Task: estimate the hybrid DFT (HSE06) result for orthorhombic SnCa₂O₄ [Pbam].
Answer: theoretical smallest direct gap 4.56 eV and theoretical energy gap including spin-orbit interaction 4.49 eV
Experiment gives it a band gap of 5.05 eV.

Task: estimate the HSE06+D3 result for orthorhombic P₄Se₃ [Pnma].
Answer: theoretical smallest direct gap 2.14 eV, density 3.54 g cm⁻³ and formation energy with respect to competing phases 38 meV atom⁻¹

Task: estimate the hybrid DFT (HSE06) result for tetragonal HgK₂SiTe₄ [I-42m].
Answer: theoretical smallest direct gap 1.58 eV

Q: What does hybrid DFT (HSE06) give for Sr2SeS [R-3m]?
A: The theoretical smallest direct gap is 3.76 eV, the density is 4.08 g cm⁻³ and the formation energy with respect to competing phases is 6 meV atom⁻¹.

Task: estimate the r²SCAN+rVV10 result for B3 BeSe.
Answer: theoretical smallest direct gap 4.99 eV
In the lab, it shows a smallest direct gap of 5.5 eV (zincblende, direct gap at zone centre).

Q: What does r²SCANh give for pyrochlore Sn₂Nd₂O₇ (remark: 4f levels left out)?
A: The theoretical smallest direct gap is 4.45 eV.
When it is measured, the band gap is 3.5 eV (pyrochlore).

Task: estimate the PBE0 result for behierite (TaBO₄).
Answer: theoretical smallest direct gap 6.09 eV, density 8.04 g cm⁻³ and formation energy with respect to competing phases -59 meV atom⁻¹
Experiment gives it a density of 7.86 g/cm³ (behierite).

Q: What does HSE06+D3 give for rhombohedral Ho₂GeBr₂ [R-3m] (remark: 4f levels left out)?
A: The theoretical smallest direct gap is 0.93 eV and the theoretical energy gap including spin-orbit interaction is 0.38 eV.